Within r2SCAN, Sr₅Ca₄ in I4/mmm, no. 139 is found to have a magnetic moment at the Ca site of 0.04 Bohr magnetons.

Within r2SCAN, LaInTeO₆ in P-31c, no. 163 is found to have a linear pressure coefficient of E_g of 43.2 meV/GPa, a calculated bandgap volume deformation potential α_V of -5.49 eV, a calculated dE_g^dir/d ln V of -5.53 eV and a bulk modulus (K) of 127 GPa.

RbAc2CoO5 in P4/mbm was studied in r2SCAN+U, where its mean Bader basin volume V_Bader of Rb equals 23.2 Å3, its mean Bader basin volume V_Bader of Co equals 12.1 Å3, its mean Bader basin volume V_Bader of Ac equals 20.8 Å3 and its mean Bader basin volume V_Bader of O equals 14.4 Å3.

Within r2SCAN, Ba6Cu2In in Immm is found to have a Ba 5p orbital occupancy per atom of 6.0, a mean energy of the filled barium 5p states measured from the Fermi level of -14.43 eV, a Cu 3d orbital occupancy per atom of 9.9, a mean energy of the filled copper 3d states measured from the Fermi level of -2.80 eV, an In 5s orbital occupancy per atom of 1.7 and a mean energy of the filled indium 5s states measured from the Fermi level of -4.89 eV.

Ti2FeNiIr2In2 in P-4m2 was studied in r2SCAN + SOC, where its magnetocrystalline anisotropy constant equals 0.81 MJ/m³ and its magnetocrystalline anisotropy (MCA) equals 0.61 meV per magnetic atom.

C₁₉H₁₄F₃N₃ in P-1, no. 2 was studied in r2SCAN+rVV10, where its C 2p orbital occupancy per atom equals 2.7, its DOS-weighted average of E − E_VBM over occupied C 2p states equals -5.33 eV, its H 1s orbital occupancy per atom equals 0.7, its DOS-weighted average of E − E_VBM over occupied H 1s states equals -5.87 eV, its N 2p orbital occupancy per atom equals 3.3 and its DOS-weighted average of E − E_VBM over occupied N 2p states equals -4.55 eV.

Mg5Pd2Ga5 in C2/m was studied in r2SCAN, where its shear modulus G equals 35.1 GPa, its Young's modulus (Y) equals 90.5 GPa, its lateral contraction ratio ν equals 0.29, its ρ equals 5.24 g/cm3, its bulk modulus (K) equals 68.9 GPa and its universal elastic anisotropy index equals 0.86.

Within r2SCAN+U, BiZnCoO₅ in P2₁/c, no. 14 is found to have a main component V_zz of the EFG tensor at Bi of -15.6 ×10²¹ V/m², an EFG asymmetry parameter η at the Bi site of 0.45, a Bi quadrupolar coupling magnitude of 159 MHz, a highest ν_NQR(Bi) of 26.1 MHz, a main component V_zz of the EFG tensor at Zn of 6.23 ×10²¹ V/m² and an EFG asymmetry parameter η at the Zn site of 0.21.

Within r2SCAN, TaMoGa in I4mm, no. 107 is found to have a reflectivity at 450 nm of 52 %, a reflectivity at 550 nm of 52 %, a reflectivity at 633 nm of 54 % and a reflectivity at 650 nm of 54 %.

Within r2SCAN+U, Fe2Cr3O12 in P21/c is found to have a calculated minimum direct band gap of 2.31 eV.

TiTaMoRu in P4mm, no. 99 was studied in r2SCAN, where its real permittivity ε′ at 633 nm equals 2.1 and its imaginary relative permittivity (2nk) at 633 nm equals 35.

Within r2SCAN, ScHf2Ir4Zn in R-3m is found to have a mean Bader basin volume V_Bader of Sc of 9.1 Å3, a mean Bader basin volume V_Bader of Hf of 11.8 Å3, a mean Bader basin volume V_Bader of Ir of 21.5 Å3 and a mean Bader basin volume V_Bader of Zn of 11.4 Å3.

Ba3La2Ge4 in P21/c was studied in r2SCAN, where its Ba 5p orbital occupancy per atom equals 5.9, its DOS-weighted average of E − E_VBM over occupied Ba 5p states equals -13.98 eV, its La 5d orbital occupancy per atom equals 2.1, its DOS-weighted average of E − E_VBM over occupied La 5d states equals -2.02 eV, its La 4f orbital occupancy per atom equals 0.2 and its DOS-weighted average of E − E_VBM over occupied La 4f states equals -1.20 eV.

Within r2SCAN, NdCrB₄ in Pbam, no. 55 is found to have an electronic density of states at the Fermi level N(E_F) of 0.055 per eV per atom.

Ba₂HfSeS₃ in Immm, no. 71 was studied in r2SCAN+rVV10, where its elastic stiffness C44 equals 22.4 GPa, its elastic stiffness C55 equals 21.9 GPa and its elastic stiffness C66 equals 24.3 GPa.

Within r2SCAN+rVV10, Y₄CSb₂ in I4/mmm, no. 139 (remark: metallic, and in good metals electrons carry most of the heat) is found to have a ratio of bulk modulus to shear modulus of 2.09, a longitudinal sound velocity of 4.64 km s⁻¹, a transverse sound velocity of 2.51 km s⁻¹, a Debye velocity of 2.80 km s⁻¹, a Debye temp. of 283 K and a minimum lattice thermal conductivity of 0.62 W/(m K).

Within r2SCAN, Zr₄Pd₇Ga₆ in Im-3m, no. 229 (remark: metallic, and in good metals electrons carry most of the heat) is found to have a ratio of bulk modulus to shear modulus of 2.13, a longitudinal sound velocity of 5.22 km s⁻¹, a transverse sound velocity of 2.80 km s⁻¹, a Debye velocity of 3.13 km s⁻¹, a Debye temp. of 365 K and a minimum lattice thermal conductivity of 0.92 W/(m K).

Within r2SCAN, Li₇Ca₂CuN₄ in Imm2, no. 44 is found to have an energy above the convex hull of 16 meV/atom, a cohesion energy of 3.30 eV/atom and a ρ of 2.33 g/cm3.

Within r2SCAN, Y₂CoCuC in P4/mmm, no. 123 is found to have a mean Bader basin volume V_Bader of Y of 15.7 Å3, a mean Bader basin volume V_Bader of Co of 17.7 Å3, a mean Bader basin volume V_Bader of Cu of 25.4 Å3 and a mean Bader basin volume V_Bader of C of 13.3 Å3.

Within r2SCAN+U, yttrium chromate(V) in I4₁22, no. 98 is found to have a ratio of bulk modulus to shear modulus of 2.75, a longitudinal sound velocity of 6.89 km s⁻¹, a transverse sound velocity of 3.41 km s⁻¹, a Debye velocity of 3.83 km s⁻¹, a Debye temp. of 482 K and a minimum lattice thermal conductivity of 1.4 W/(m K).

Within r2SCAN, Au₂InAl₂ in P6₃/mmc, no. 194 is found to have an Al quadrupolar coupling magnitude of 3.02 MHz and a highest ν_NQR(Al) of 0.907 MHz.

GdBiCr₂O₈ in Imm2, no. 44 was studied in r2SCAN+U, where its energy above the convex hull equals 44 meV/atom, its ρ equals 5.94 g/cm3 and its formation energy with SOC equals -2.141 eV/atom.

Within r2SCAN+rVV10, Na₂UTi₂Te₆ in C2/m, no. 12 is found to have an average QTAIM charge of Na of 0.85 e, an average QTAIM charge of U of 1.72 e, an average QTAIM charge of Ti of 1.46 e and an average QTAIM charge of Te of -1.06 e.

TlLa₃S₆ in Cmc2₁, no. 36 was studied in r2SCAN+rVV10, where its mean Bader basin volume V_Bader of Tl equals 24.4 Å3, its mean Bader basin volume V_Bader of La equals 21.2 Å3 and its mean Bader basin volume V_Bader of S equals 30.2 Å3.

Within r2SCAN, Ca₆Zn₅Ga in Cmmm, no. 65 is found to have a Zn 3d orbital occupancy per atom of 10, a mean energy of the filled zinc 3d states measured from the Fermi level of -7.19 eV, a Ga 4s orbital occupancy per atom of 1.7, a mean energy of the filled gallium 4s states measured from the Fermi level of -5.70 eV, a Ga 4p orbital occupancy per atom of 3.5 and a mean energy of the filled gallium 4p states measured from the Fermi level of -1.21 eV.

PtZnGa in P42/mmc was studied in r2SCAN, where its plasma frequency equals 7.11 eV, its Fermi velocity v_F (rms) equals 9.59 ×10⁵ m/s, its figure of merit ρ_0λ equals 9.80 ×10⁻¹⁶ Ω m², its ω_p,min equals 7.01 eV, its maximum plasma frequency equals 7.16 eV and its resistivity–mean free path product along the best axis equals 9.46 ×10⁻¹⁶ Ω m².

Within r2SCAN+rVV10, ordered Mg₀.₂₅Hg₀.₇₅S in P-43m, no. 215 is found to have an n-type DOS effective mass of 0.11 mₑ, an electron effective density of states (Nc) at 300 K of 8.8e+17 cm^-3, an energy difference between the first and second conduction bands of 2.47 eV, a hole effective mass m_h* of 0.93 mₑ, a m_dh* of 2.8 mₑ and a valence band effective density of states N_v at 300 K of 1.2e+20 cm^-3.

Within r2SCAN+rVV10, Ra₂Po₃ in P-1, no. 2 is found to have an atomic volume of 47.2 Å3/atom.

Within r2SCAN, Sc₆Ge₂SiTe₃ in C2/m, no. 12 is found to have an E_f of -1.15 eV/atom.

Ba2Ac2Mn4O11 in Cmmm was studied in HSE06, where its size of the largest magnetic moment inside any manganese atomic sphere equals 3.30 Bohr magnetons.

Ac3Cu2GaO9 in P-3m1 was studied in HSE06, where its calculated minimum direct band gap equals 1.69 eV and its bandgap calculated with spin–orbit coupling (SOC) equals 1.63 eV.

Hf₂ZrAl₂ in P4/mbm, no. 127 was studied in r2SCAN, where its ε_2 at 3 eV excluding the intraband (Drude) term equals 12 and its ε_2 at 5 eV excluding the intraband (Drude) term equals 9.6.